{"compound": "Bi4Ru6O19", "space_group": "P1", "method": "r2SCAN", "average Bader charge of Bi [e]": 2.05, "average Bader charge of Ru [e]": 1.88, "average Bader charge of O [e]": -1.02}